Computed values

We ran LDA on TiAl (space group P-6m2) (+2% biaxial strain in the (0001) plane, other dimensions held) (remark: without LO-TO splitting) and found that its highest zone-center phonon frequency is 336 cm⁻¹.